DFT results

- Sr4IrPd (C2/c): GGA-PBEsol mean density of states in a window of roughly ±0.4 eV centred on EF 0.492 states/eV per atom, modulus of rigidity (Hill average) 10.04 GPa, Hill Young's modulus EH 27.12 GPa, Poisson's ratio (Voigt–Reuss–Hill average) 0.351, polycrystalline longitudinal elastic wave velocity vl 2.749 km/s, transverse acoustic velocity vT in polycrystalline form 1.319 km/s
- N2 Pb1 Ti4 Zn1 (P-6m2): r2SCAN+rVV10+SOC mean density of states in a window of roughly ±0.4 eV centred on EF 0.549 states/eV per atom
- Hf1 N4 Ti3 (I4/mmm), point defect C_N (next to 1 Hf and 5 Ti), 1 of 16 replaced: GGA-PBEsol mean density of states in a window of roughly ±0.4 eV centred on EF 0.399 states/eV per atom
- PtNiCu2 (I4/mmm): BEEF-vdW mean density of states in a window of roughly ±0.4 eV centred on EF 1.339 states/eV per atom
- Pt2AuCu9 (P4/mmm), neutral Cu vacancy (site 1 of 4), 48-atom cell: GGA-PBEsol mean density of states in a window of roughly ±0.4 eV centred on EF 0.366 states/eV per atom
- hafnium triselenide (HfSe3) (P21/m), point defect Nb_Se (site 1 of 3), 1 of 24 replaced: rVV10 mean density of states in a window of roughly ±0.4 eV centred on EF 0.226 states/eV per atom
- V2NbMoS8 (Imm2), Ti substituting for V, 1 in 4: rVV10 mean density of states in a window of roughly ±0.4 eV centred on EF 0.493 states/eV per atom, electron spin polarization in an energy window around EF 17.59 %, total spin magnetic moment of the cell 3.137 μ_B, maximum local spin moment 0.861 μ_B
- Ni1 Pd2 Sn4 (P1): MS-PBEl mean density of states in a window of roughly ±0.4 eV centred on EF 0.402 states/eV per atom